Computed values

* Sn at the Σ3 (111)[1-10] symmetric tilt grain boundary (coherent twin) in fcc Ir, substituting for Ir, 1.3 solute atoms per nm²: PBEsol + Landauer transport (remark: the same calculation in r2SCAN missed its lab check on pure metals' clean boundaries; may not be converged) excess specific resistance relative to the clean boundary 0.0993 fΩ m², ASR (area-specific resistance) 0.196 fΩ m², average probability of electron reflection 27.3 %, area-normalised Landauer conductance, G/A 1.393 ×10¹⁵ S/m²
* Ru at the Σ5 (310)[001] symmetric tilt grain boundary in bcc W, substitutional (W replaced), solute loading 1.26 atoms per nm²: PBEsol + Landauer transport (remark: the same calculation in r2SCAN missed its lab check on pure metals' clean boundaries; may not be converged) excess specific resistance relative to the clean boundary 0 fΩ m², ASR (area-specific resistance) 1.03 fΩ m², average probability of electron reflection 49.5 %, area-normalised Landauer conductance, G/A 0.4808 ×10¹⁵ S/m²
* Ag solute at the Σ9 (114)[11̄0] STGB in fcc Rh, substitutional (Rh replaced), solute loading 3.26 atoms per nm²: PBEsol + Landauer transport (remark: the same calculation in r2SCAN missed its lab check on pure metals' clean boundaries; may not be converged) excess specific resistance relative to the clean boundary 0.159 fΩ m², ASR (area-specific resistance) 0.578 fΩ m², average probability of electron reflection 57.7 %, area-normalised Landauer conductance, G/A 0.9971 ×10¹⁵ S/m²
* Ni at the coherent twin boundary of a Σ3 (111)[11̄0] symmetric tilt bicrystal of fcc Cu, substitutional (Cu replaced), solute loading 3.01 atoms per nm²: LAK + Landauer transport (remark: the same calculation in r2SCAN missed its lab check on pure metals' clean boundaries; the solute hardly binds there; the solute's site lies off the boundary plane; may not be converged) excess specific resistance relative to the clean boundary 0.0701 fΩ m², ASR (area-specific resistance) 0.0958 fΩ m², average probability of electron reflection 9.65 %, area-normalised Landauer conductance, G/A 1.008 ×10¹⁵ S/m²
* manganese replacing aluminum at a Σ5 (210)[001] symmetrical tilt boundary in CsCl-structured NiAl, 1.36 solute atoms/nm²: LDA + Landauer transport (remark: the same calculation in r2SCAN missed its lab check on pure metals' clean boundaries; what a magnetic solute adds depends strongly on the functional; may not be converged) excess specific resistance relative to the clean boundary 0.053 fΩ m², ASR (area-specific resistance) 0.826 fΩ m², average probability of electron reflection 45.8 %, area-normalised Landauer conductance, G/A 0.5549 ×10¹⁵ S/m²